Calculated properties

Q: What does DFT-r2SCAN give for a Pb atom occupying a Li lattice site in rhombohedral Na2Li2SrP2 (R-3m) (1 in every 14 substituted)?
A: The lattice constant a is 4.478 Å, the lattice constant c is 25.62 Å, the mean distance from the doped site to its 3 nearest neighbours is 2.843 Å and the change in volume per atom is 1.569 %.

Q: What does DFT-PBEsol give for a (010) film of Sr2Zn3O5 (about 8 Å thick (on the ordered crystal's own axes))?
A: The lattice constant a is 3.339 Å, the lattice constant b is 18.23 Å, the mean distance to the nearest neighbour is 2.041 Å and the height between the outermost atoms is 6.702 Å.

Task: estimate the DFT-r2SCAN result for an Al atom occupying a Ge lattice site in trigonal Zr3Fe3NiGe2 (P31m) (1 in every 6 substituted).
Answer: lattice constant a 6.753 Å, lattice constant c 3.665 Å, mean distance from the doped site to its 9 nearest neighbours 2.727 Å and change in volume per atom 0.420 %

Task: estimate the DFT-r2SCAN result for Ni substituting for Cu (site 1 of 2) in Cu3AsS4 (Pmn21) (1 in 12).
Answer: lattice constant a 7.370 Å, lattice constant b 6.379 Å, lattice constant c 6.127 Å, mean distance from the doped site to its 4 nearest neighbours 2.185 Å and change in volume per atom -0.497 %